Compound	Space group	System	Method	Remark	Result
Dy2O3	Ia-3	Sc on Dy's site, on the 8a site with 6 O neighbours at a mean 2.28 Å	DFT-r2SCAN	-	QTAIM charge of the Sc atom with the defect in the 0 charge state 2.12 e
trigonal YOF	-	Sc atom occupying an Y lattice site (Sc_Y)	DFT-r2SCAN	this charge state isn't settled; may be far off, from a poor partition	QTAIM charge of the Sc atom with the defect in the +3 charge state 2.18 e; QTAIM charge of the Sc atom with the defect in the +2 charge state 2.18 e; QTAIM charge of the Sc atom with the defect in the -3 charge state 2.08 e
luzonite Ga3AlAs4	P-43m	Sc on Al's site, an ordered alloy	DFT-r2SCAN	-	QTAIM charge of the Sc atom with the defect in the 0 charge state 1.68 e